zircon-type ScPO₄ by PBE (remark: the highest of several in any direction) => ω_LO(Γ) 1151 1/cm
ZrS₃ [P2₁/m, monoclinic] by revPBE (remark: the highest of several in any direction) => ω_LO(Γ) 525 1/cm
KPb2Cl5 [P21/c] by HSE06 (remark: it relaxed far from the starting structure; the highest of several in any direction) => ω_LO(Γ) 227 1/cm
perovskite NdGaO₃ by RPBE (remark: the highest of several in any direction) => ω_LO(Γ) 579 1/cm